Calculated properties

Sc6PtSe2 (space group P-62m); PBEsol; atomic volume 20 Å3/atom
ordered In0.5Al0.5Se (space group R3m, no. 160), neutral antisite selenium on the aluminum sublattice, 28-atom cell, μ_i = μ_i(pure element); r2SCAN; E_f 3.6 eV
AuCs5Br4 (space group I4/mmm, no. 139); PBEsol; bulk elastic modulus 12 GPa
Rh6Nb7 (space group R-3m, no. 166), (10-11) face, 4.4 Å thick film; PBEsol; electron work function 4.2 eV
SrGeS3 (space group Pm-3m); r2SCAN; near-Fermi-level density of states (DOS, window half-width ≈ 0.4 eV) 0.462 states/eV per atom; VRH shear modulus G 34.81 GPa; Young's modulus (Voigt–Reuss–Hill average) 89.11 GPa; second-order elastic constant C11 124.8 GPa; second-order elastic constant C12 38.91 GPa; second-order elastic constant C44 30.24 GPa
B4PAs2Sb (space group Cm, no. 8), (010) face, 3.4 Å thick film; PBEsol; IP 5.3 eV
Cr2WTiN2 (space group P4mm, no. 99), (110) face, 4.1 Å thick film; HSE12+SOC; calculated E_gap 0.0 eV
SnFe2U2 (space group P4/mbm, no. 127); HSE06 (remark: doubtful: the average over energy may be far from the value at the Fermi level itself, and can even change the other way); near-Fermi-level density of states (DOS, window half-width ≈ 0.4 eV) 0.518 states/eV per atom
Ti2Ru3Ga (space group P4/mmm), neutral Ru vacancy (next to 8 Ti), 24-atom cell; r²SCAN+SOC (remark: doubtful); near-Fermi-level density of states (DOS, window half-width ≈ 0.4 eV) 0.518 states/eV per atom
TaVSi (space group Pnma), (001) surface, 7.8 Å film; r²SCAN+SOC; near-Fermi-level density of states (DOS, window half-width ≈ 0.2 eV) 0.645 states/eV per atom
ordered Sr0.5Ca0.5SnO3 (space group Pmn2_1, no. 31); DD-r²SCANH; calculated widest band gap in the vicinity of the Fermi level 5.086 eV; calculated highest occupied to lowest unoccupied eigenvalue gap 5.086 eV
Cd4ZnTe5 (space group I-4); LDA (remark: doubtful: it includes the strain energy of another functional's geometry); formation energy per atom -0.4 eV per atom